First-principles data

## ordered YGa$_{0.2}$Al$_{0.8}$ (P4/mmm)
MACE-MPA-0 (machine-learned potential) results
lowest ω$_{opt}$(Γ) (< 0 if imaginary): 60.86 cm^-1

## MgGa$_{2}$Se$_{3}$Te (C2)
SCAN results
harmonic average of the effective mass of holes over crystal directions: 0.421 m₀

## Mn$_{2}$AlSi (P4/mmm), neutral missing Mn atom, supercell of 32 atoms
DFT (PBEsol) results
average DOS within approximately ±0.4 eV of the Fermi level: 0.870 states/eV per atom
spin polarization P close to the Fermi level: -52.77 %
total magnetic moment per cell: 19 μ_B
highest spin magnetic moment among all atomic sites: 1.948 μ_B

## ordered GaTe$_{0.5}$Se$_{0.5}$ (C2/m), isolated sheet, 1-layer-thick film
PBEsol+D3(BJ) results
VBM depth below vacuum: 5.27 eV